DFT results

[DFT-PBE] FeSe, 2D sheet, +0.5% biaxial strain in its plane (remark: doubtful): vacuum work function = 4.4 eV
[PET-OMAD-S+D3(BJ) (machine-learned potential)] In3GaSe3S (space group P3m1), +1.6% biaxial strain in the (0001) plane, other dimensions held (remark: without LO-TO splitting): maximum zone-center phonon frequency (no LO-TO splitting) = 275 cm^-1